At the CCSD(T)//ωB97X-D3(BJ) level, gaseous W(CO)(N2) (name: carbonyl(dinitrogen)tungsten) (remark: not checked against measurements; a ground state's spin is unsure) shows a vertical ionization potential of 6.64 eV, an adiabatic ionization energy (AIE) of 6.47 eV and an adiabatic EA of 1.83 eV.

At the B2GP-PLYP-D3(BJ)//ωB97X-D3(BJ) level, gaseous HfEt(NMe2)2 (name: bis(dimethylamido)(ethyl)hafnium) (remark: not checked against measurements) shows a vertical ionization potential of 5.66 eV, a first adiabatic ionization energy (cation relaxes to a rearranged structure) of 5.23 eV and an EA_vert of 0.25 eV.

At the r2SCAN-D4//ωB97X-D3(BJ) level, gaseous AsH2(SH) (name: (sulfanyl)arsine) (remark: not checked against measurements) shows a vertical ionization potential of 9.57 eV, an adiabatic ionization energy (AIE) of 8.99 eV, an adiabatic EA of 0.46 eV and a vertical detachment energy of the anion of 1.49 eV.

According to r2SCAN-D4//ωB97X-D3(BJ), gaseous RhCp(C2Me2) (name: (2-butyne)(cyclopentadienyl)rhodium) (remark: not checked against measurements) has a vertical ionization potential of 7.41 eV, an adiabatic ionization energy (AIE) of 6.84 eV, an EA_vert of 0.24 eV, an adiabatic EA of 0.60 eV and a vertical detachment energy of the anion of 0.83 eV.

According to CCSD(T)//ωB97X-D3(BJ), gaseous TaEtCl2 (name: dichloro(ethyl)tantalum) (remark: not checked against measurements; a ground state's spin is unsure) has a vertical ionization potential of 7.35 eV, a first adiabatic ionization energy (cation relaxes to a rearranged structure) of 6.67 eV, an EA_vert of 1.09 eV, an adiabatic EA of 1.19 eV and a vertical detachment energy of the anion of 1.36 eV.

According to ωB97M-V//ωB97X-D3(BJ), gaseous Sc(MeCp) (name: (methylcyclopentadienyl)scandium) (remark: not checked against measurements) has a vertical ionization potential of 5.29 eV, an adiabatic ionization energy (AIE) of 5.26 eV, an EA_vert of 0.58 eV, an adiabatic EA of 0.67 eV and a vertical detachment energy of the anion of 0.66 eV.

At the ωB97M-V//ωB97X-D3(BJ) level, gaseous ZrCp2Me2 (name: bis(cyclopentadienyl)dimethylzirconium) (remark: not checked against measurements) shows a vertical ionization potential of 8.58 eV, an adiabatic ionization energy (AIE) of 7.70 eV, an adiabatic EA of 0.18 eV and a vertical detachment energy of the anion of 0.38 eV.

According to B2GP-PLYP-D3(BJ)//ωB97X-D3(BJ), gaseous InMe(NEtMe) (name: (ethylmethylamido)(methyl)indium) (remark: not checked against measurements) has a vertical ionization potential of 7.02 eV, an adiabatic ionization energy (AIE) of 5.86 eV, an EA_vert of 1.06 eV, an adiabatic EA of 1.58 eV and a vertical detachment energy of the anion of 1.85 eV.

According to PBE0-D3(BJ)//ωB97X-D3(BJ), gaseous InMe2(OCH2CF3) (name: dimethyl(2,2,2-trifluoroethoxo)indium) (remark: not checked against measurements) has a vertical ionization potential of 9.20 eV, an adiabatic ionization energy (AIE) of 8.52 eV, an adiabatic EA of 0.79 eV and a vertical detachment energy of the anion of 1.78 eV.

According to PBE0-D3(BJ)//ωB97X-D3(BJ), gaseous [AlI3]2 (name: aluminium triiodide dimer) has a vertical ionization potential of 8.72 eV.

At the B2GP-PLYP-D3(BJ)//ωB97X-D3(BJ) level, gaseous Co(CO)2(NO)(NCMe) (name: (acetonitrile)dicarbonyl(nitrosyl)cobalt) (remark: not checked against measurements) shows a vertical ionization potential of 7.71 eV and an adiabatic ionization energy (AIE) of 6.49 eV.

According to B2GP-PLYP-D3(BJ)//ωB97X-D3(BJ), gaseous GaMe(dmae) (name: (2-dimethylaminoethoxo)(methyl)gallium) (remark: not checked against measurements) has a vertical ionization potential of 6.26 eV, an adiabatic ionization energy (AIE) of 5.04 eV, an EA_vert of 0.21 eV, an adiabatic EA of 0.80 eV and a vertical detachment energy of the anion of 1.40 eV.